Computed values

[DFT (r2SCAN)] In₃La₂Se₆Y (C2/m): ρ_calc = 5.325 g/cm³, mean NN distance = 3.009 Å, unit-cell edge length a = 7.461 Å, unit cell dimension b = 12.91 Å, lattice parameter c = 8.065 Å, lattice parameter β (conventional cell) = 107.9 deg
[DFT (PBEsol)] Al₄Co₃(112̄0) (R3m), 5.4 Å film: mean NN distance = 2.412 Å, film thickness (nucleus to nucleus) = 4.495 Å, shortest interatomic distance d_min = 2.302 Å
[MS-B86bl] D88 Si₃Zr₅, Pd_Zr center (8-fold site), 1 in 20: DOS within ~0.4 eV of EF = 0.559 states/eV per atom
[BEEF-vdW] Zr6InAl (P4/mmm), Zn substituting for In, 1 in 4: DOS within ~0.4 eV of EF = 0.915 states/eV per atom
[hybrid DFT (HSE06)] Cl₅FRb₂Re (I4mm): unit-cell edge length a = 7.164 Å, lattice parameter c = 10.03 Å
[DFT (r2SCAN)] FeNTi₃ (Cmcm), S_N center, 1 in 6: unit-cell edge length a = 3.026 Å, unit cell dimension b = 10.45 Å, lattice parameter c = 8.199 Å, mean dopant-site bond length (CN = 6) = 2.295 Å, relative change in volume per atom = 3.326 %
[r²SCAN+D3(BJ)] TiSe5 (Cmcm) (remark: doubtful: the k-points may have missed a band edge, or a crossing of bands): calculated occupied-unoccupied gap = 0.021 eV
[HSE12s] indium orthophosphate (InPO₄) (I4̄), (100) face, 5.2 Å film: calculated energy gap = 5.15 eV [observed: bulk InPO4 (Cmcm): band gap 3.8 eV]
[r²SCAN-L] AuCo₄Ti (F4̄3m), vanadium-for-Ti substitution, 1 in 4 (remark: doubtful): DOS within ~0.4 eV of EF = 1.126 states/eV per atom, spin polarization around the Fermi energy = -60.49 %, net magnetic moment of the simulation cell (spin only) = 19.58 Bohr magnetons, maximum local spin moment = 1.868 Bohr magnetons
[DFT (LDA)] AlAs₃Ga₅P₃ (P3m1), Zn_Ga center (site 1 of 5), 1 in 15 (remark: doubtful: it includes the strain energy of another functional's geometry): substitution energy E_sub = 0.69 eV
[OFR2] zinc metavanadate (ZnV₂O₆) (Amm2), (110) face, 3.7 Å film: CBM depth below vacuum = 4.76 eV
[DFT (r2SCAN)] Cr2GaC (R-3m), (11-20) surface, 4.3 Å film: calculated energy gap = 0.00 eV [observed: bulk Cr2GaC (Cr2AlC type, P63/mmc): band gap 0 eV (a metal, no gap)]